First-principles data

Crystal, Case, Method, avg. d(Y–O_phosphoryl) [Å], Mean Y–O(aqua) distance [Å], "Hydrogen-bond number N_HB (donor: solute, acceptor: outer waters)", Number of hydrogen bonds donated to the solute by outer-shell water molecules
[Y(C₂H₅O₇P₂)(H₂O)₆](aq), "square antiprismatic, singlet, ligand bound by 2 phosphoryl O, protonated at alcohol O and phosphoryl O; ligand, in any protonation state: 1-hydroxyethane-1,1-diphosphonate", B3LYP-D4/C-PCM with 12 explicit outer waters, 2.303, 2.435, 7, 7